Calculated properties

formula, symmetry, method, result
F6KMgRh, "Imma, #74", DFT-r2SCAN, electric field gradient Vzz at K 0.76 ×10²¹ V/m²; EFG asymmetry parameter η at the K site 0.89; absolute value of the nuclear quadrupole coupling constant of potassium 1.11 MHz; highest K NQR frequency 0.622 MHz; electric field gradient Vzz at Mg -1.86 ×10²¹ V/m²; EFG asymmetry parameter η at the Mg site 0.02
As2CrTi, "P-3m1, #164", DFT-r2SCAN, electric field gradient Vzz at Ti -3.31 ×10²¹ V/m²; EFG asymmetry parameter η at the Ti site 0.14; absolute value of the nuclear quadrupole coupling constant of titanium 19.8 MHz; highest Ti NQR frequency 4.22 MHz; electric field gradient Vzz at Cr -1.98 ×10²¹ V/m²; EFG asymmetry parameter η at the Cr site 0.49